compound & symmetry & functional & mean Bader basin volume (N) [Å³] & mean Bader basin volume (H) [Å³] & mean Bader basin volume (Pd) [Å³] & mean Bader basin volume (C) [Å³] & mean Bader basin volume (S) [Å³] & mean Bader basin volume (Cl) [Å³] \\
\hline
C₂₄H₁₈Cl₂N₂PdS₂ & P1̄, no. 2 & r2SCAN+rVV10 & 12.2 & 6.4 & 22.6 & 10.6 & 21.1 & 30.8 \\